Calculated properties

Calculations on Nb2CGe (space group P6_3/mmc, #194) (at the lattice parameters of Nb2CSn) with DFT (r2SCAN) (remark: without LO-TO splitting) yield a highest optical phonon frequency at Γ of 573 1/cm. Calculations on In3P2As (space group Imm2) with hybrid DFT (HSE06) yield a calculated smallest direct gap of 0.856 eV. With DFT (r2SCAN), we obtain for a sheet of NbMoS4 an electron work function of 6.17 eV. Calculations on 3R-MoS2 (+2.4% uniaxial deformation along [11-20]) with PBE+D3(BJ) yield a unit cell dimension a of 3.157 angstrom, a length of lattice vector c of 17.87 angstrom, a ρ of 5.095 g cm⁻³, a mean nearest-neighbour distance of 2.392 angstrom, a distance from sulfur to the closest atom in its first coordination shell of 2.391 angstrom and a longest S–neighbour distance in the first coordination sphere of 2.412 angstrom. Experiment gives unstrained MoS2 (3R, R3m) a = 3.164, c = 18.364 Å (natural 2H+3R mixed-polytype sample, X-ray diffraction) and a density of 5.0098 g/cm³ (single crystal). With optB88-vdW, we obtain for Pb3S2Se (space group Immm, #71) (+0.75% uniaxial deformation along [100]) a mean atomic volume of 28.7 Å³/atom. With Stillinger-Weber (force field), we obtain for Hg3SeTe2 (space group P3m1, #156) (-1.2% uniaxial deformation along [0001]) an elastic strain energy of 0.715 meV atom⁻¹ and a uniaxial stress (+ tensile, − compressive) of -0.613 GPa. With vdW-DF, we obtain for ZrSnS2Se2 (space group P-3m1) a mean atomic volume of 27.2 Å³/atom. Calculations on VPtSi (space group P-62m) with DFT-PBE (remark: not the ground state) yield a ΔHf of -0.62 eV per atom. With DFT (LDA), we obtain for ordered Zr1.5Hf1.5N4 (space group Imm2, #44) (remark: doubtful: it includes the strain energy of another functional's geometry) a ΔHf of -1.87 eV per atom. Calculations on AlN (-3% uniaxial deformation along [11-20]) with DFT-PBE yield a hole effective mass mh* harmonically averaged over directions of 0.821 m0, an elastic strain energy of 10.20 meV atom⁻¹ and a uniaxial stress (+ tensile, − compressive) of -10.33 GPa. With DFT-PBEsol, we obtain for Pb8ZnPd (space group C222, #21) (+2.4% (010) biaxial strain, out-of-plane dimension fixed) a mean nearest-neighbour distance of 2.915 angstrom, a distance from lead to the closest atom in its first coordination shell of 2.891 angstrom and a longest Pb–neighbour distance in the first coordination sphere of 3.042 angstrom. Calculations on ordered CdS0.125Se0.125Te0.75 (space group Pmm2, #25) (biaxial ε∥ = +1%, (100) plane) with DFT-PBE yield a mean atomic volume of 34.0 Å³/atom. Calculations on a two-dimensional structure of GeSb2Se2Te2 (uniaxial ε = -1.5% along the shortest lattice translation) with rVV10 yield a wavenumber of the lowest-lying optical phonon at the Brillouin zone centre (negative if imaginary) of 28.03 1/cm. Calculations on NiFe (space group R-3m, #166) with DFT (LDA) yield a density of states within about 0.2 eV of the Fermi energy of 1.104 states/eV per atom, a mean Fermi velocity ⟨vF⟩ of 3.227 10⁵ m/s, a spin polarisation in the vicinity of the Fermi level of -21.44 % and a largest local spin magnetic moment μ_spin of 2.165 μB. Experiment gives Fe0.5Ni0.5 (alloy, Fm-3m) an ordered moment of 2.6 μB (for Fe, neutron diffraction and magnetometry). Calculations on In3La (space group Pm-3m, #221) with CHGNet 0.3.0 (machine-learned potential) yield an arithmetic mean of the Voigt and Reuss shear moduli of 3.28 GPa, an E_Hill of 9.61 GPa, a c11 of 48.44 GPa, a c12 of 43.65 GPa, a c44 of 4.05 GPa and a Poisson's ratio (Voigt–Reuss–Hill average) of 0.465. Calculations on IrSrBaO4 (space group I4mm, #107) with DFT-PBEsol yield a density of states within about 0.2 eV of the Fermi energy of 0.564 states/eV per atom and a spin polarisation in the vicinity of the Fermi level of -5.16 %.